Computed values

At the r2SCAN+U level, rhombohedral V2Mo2O11 (space group #166) shows a net magnetization of 0.00 Bohr magnetons per atom. At the HSE06 hybrid DFT level, cubic rubidium aluminate (RbAlO2) (space group #227) shows a theoretical band gap of 5.09 eV. According to HSE06 hybrid DFT, orthorhombic SrAu2GeSe4 (space group #20) has a theoretical lowest direct bandgap of 1.06 eV. According to the study of doping limits (r2SCAN, against HSE06's band edges), Mg3HgTe4 (space group P-43m) has an n-type doping limit below the CBM of -0.06 eV, a p-type pinning energy relative to the VBM of 0.34 eV and a lower of the n-type and p-type doping limits of -0.06 eV.